Calculated properties

Task: estimate the GGA-PBEsol result for the (10-10) surface of hexagonal-diamond Ge (space group P63/mmc) (10.4 Å film, hydrogen-capped).
Answer: electron affinity 3.62 eV

Task: estimate the PBE+D3(BJ) result for a sheet of VSSe (space group P63mc) (1 layer) (remark: doubtful).
Answer: electron affinity 5.77 eV

Task: estimate the GGA-PBE result for a (11-20)-cut slab of aluminum nitride (AlN) (about 8 Å thick, with Ga for the outermost Al).
Answer: electron affinity 3.62 eV

Q: What does HSE give for a two-dimensional structure of GeAsSe?
A: The electron affinity is 3.42 eV.